LaAl3 (Pmmn) by HSE06 (remark: doubtful: it includes the strain energy of another functional's geometry) => energy difference ΔE with respect to the P63/mmc phase 57.60 meV/atom
Ti2GaN (R3m) by optB88-vdW (remark: doubtful: it includes the strain energy of another functional's geometry) => energy difference ΔE with respect to the P63/mmc phase 29.91 meV/atom
gamma-GaSe by ωB97X (remark: doubtful: it includes the strain energy of another functional's geometry) => energy difference ΔE with respect to the P63/mmc phase -46.58 meV/atom
Ru3Ir (Pmm2) by PET-OMat-S (machine-learned potential) => energy difference ΔE with respect to the P63/mmc phase 8.85 meV/atom
WRu3 (Pmm2) by PBEsol => energy difference ΔE with respect to the P63/mmc phase 38.51 meV/atom, Poisson's ratio from the Hill-averaged bulk and shear moduli 0.271, polycrystalline longitudinal elastic wave velocity v_l 6.320 km/s, transverse acoustic velocity v_T in polycrystalline form 3.543 km/s, Debye temperature from elastic constants 488.1 K
AuSn (Cmcm) by LDA (VWN) (remark: doubtful: it includes the strain energy of another functional's geometry) => energy difference ΔE with respect to the P63/mmc phase 41.96 meV/atom
β-YAl3 (R-3m) by HSE06 (remark: doubtful: it includes the strain energy of another functional's geometry) => energy difference ΔE with respect to the P63/mmc phase 2.87 meV/atom
MgCN2 (R-3m) by HSE06 (remark: doubtful: it includes the strain energy of another functional's geometry) => energy difference ΔE with respect to the P63/mmc phase -0.84 meV/atom
RhAl3 (Pm-3n) by LDA (remark: doubtful: it includes the strain energy of another functional's geometry) => energy difference ΔE with respect to the P63/mmc phase 47.92 meV/atom
SnCu (R-3m) by WC (remark: doubtful: it includes the strain energy of another functional's geometry) => energy difference ΔE with respect to the P63/mmc phase 184.5 meV/atom
Cu3Au-type VIr3 by HSE06 (remark: doubtful: it includes the strain energy of another functional's geometry) => energy difference ΔE with respect to the P63/mmc phase 16.76 meV/atom
B3 MgO by AM05 (remark: doubtful: it includes the strain energy of another functional's geometry) => energy difference ΔE with respect to the P63/mmc phase 81.73 meV/atom